First-principles data

formula  symmetry  system  method  result
CdF6Hf  P4/mmm, No. 123  P4/mmm-ordered, unlike-pair fraction 67%  r²SCANh  median of the optical transition energies 13.91 eV
CdPb5SeTe5  P3m1, No. 156  -  HSE06 hybrid DFT  calculated band gap 1.1 eV
Bi2Ge2O7  Fd-3m, No. 227  -1.2% strain applied along the [001] axis  PET-OMAD-S+D3(BJ) (machine-learned potential)  elastic strain energy 1.147 meV atom⁻¹; uniaxial stress (+ tensile, − compressive) -2.604 GPa
AgInSn  F-43m, No. 216  -  DFT-LDA  K0 73 GPa